Calculated properties

* reaction W((CH3)3CN)2(N(CH3)2)2* → W((CH3)3CN)2(N(CH3)2)* + N(CH3)2* on Si-terminated tetragonal WSi2(112): rev-vdW-DF2 (remark: the saddle has no imaginary mode on a rigid slab; the surface itself rearranges; the barrier may be too low, as DFT didn't follow the whole path) d_TS(W-N), breaking bond 3.56 angstrom, transition-state net Bader charge of the adsorbate -1.05 e